| Crystal | Symmetry | Case | Theory | Result |
|---|---|---|---|---|
| tetragonal MoW₇ | P4/mmm, no. 123 | - | LDA | density of states N(E) averaged over approximately EF ± 0.2 eV 0.530 states/eV per atom |
| tetragonal Ca₂Ni₂O₅ | P4/mmm, no. 123 | under biaxial strain of +1.2% in the (110) plane | LDA | density of states N(E) averaged over approximately EF ± 0.2 eV 0.744 states/eV per atom |
| ScRhGe | P-62m | +0.8% uniaxial strain along [11-20] | r2SCAN+rVV10 | density of states N(E) averaged over approximately EF ± 0.2 eV 0.365 states/eV per atom; ΔE vs. the undeformed cell 0.653 meV/atom; σ_uniaxial (tensile > 0) 1.598 GPa |
| rhombohedral AgIn₂Zn | R3̄m, no. 166 | under biaxial strain of -1.2% in the (0001) plane | LDA | density of states N(E) averaged over approximately EF ± 0.2 eV 0.310 states/eV per atom; average vF 9.645 10⁵ m/s |
| tetragonal S₄Zr₅ | I4/m, no. 87 | - | LDA | density of states N(E) averaged over approximately EF ± 0.2 eV 0.736 states/eV per atom |
| Z-phase CrNNb | - | - | HSE06 | density of states N(E) averaged over approximately EF ± 0.2 eV 0.295 states/eV per atom; Voigt–Reuss–Hill shear modulus 195.5 GPa; E_VRH 486.7 GPa; elastic stiffness c11 637.2 GPa; elastic stiffness c12 261.6 GPa; elastic stiffness c13 144.7 GPa |
| CrRu2Ir6 | C2/m | - | r2SCAN-L | density of states N(E) averaged over approximately EF ± 0.2 eV 0.947 states/eV per atom |
| tetragonal Fe₂NbZr₃ | P4/mmm, no. 123 | - | HISS | density of states N(E) averaged over approximately EF ± 0.2 eV 0.417 states/eV per atom |